Calculated properties

At the r2SCAN level, CaFe2C2 (I4/mmm) shows a cell length a of 3.464 Å, a length of lattice vector c of 9.803 Å, a D_calc of 4.963 g/cm³, a nearest-neighbor distance averaged over all atoms of 2.112 Å, a shortest Ca–neighbor distance in the first coordination shell of 2.967 Å and a distance from Ca to its farthest first-shell neighbor of 3.464 Å.

At the r2SCAN level, Ti2Fe2Ir2SnAl (P-4m2) (ε_[110] = -1%, uniaxial) shows an average Poisson strain of 0.363 %.

According to LAK, HfSi2C3 (P3m1) (under 6 GPa) has a computed Eg (direct) of 1.807 eV.

At the HSE06 level, CaGe2P2 (R-3m) ((0001) biaxial strain, ε∥ = +1.6%, ε⊥ = 0) shows a computed E_gap of 0.0 eV.

According to r2SCAN+rVV10, ordered Sn0.5Ge0.5S0.5Te0.5 (Pm) (ε_[010] = +3%, uniaxial) has a distance from Te to its farthest first-shell neighbor of 2.937 Å and an average Poisson strain of -1.153 %.

At the PBEsol level, Ti3NbCN2 (Imm2) shows an E_f of -1.3 eV/atom.

According to r2SCAN50, ordered InP0.25As0.5Sb0.25 (I-4) has a computed Eg (direct) of 2.416 eV and a median optical excitation energy of 6.149 eV.

At the r2SCAN level, CrPd4Au3 (I4/mmm) shows a mean atomic volume of 16 A^3/atom.

At the HSE06 level, Al5P3As2 (C2) shows a mean atomic volume of 21 A^3/atom.

At the r2SCAN level, FeGa3 (P42/mnm) shows an orientationally averaged effective hole mass (harmonic average) of 1.736 m₀.

At the r2SCAN level, Ag5GaAs (P4/mmm) shows an E_f of 0.1 eV/atom.

At the PBEsol level, La2RhCuGe4 (Amm2) shows a density of states N(E) averaged over approximately EF ± 0.2 eV of 0.399 states/eV per atom.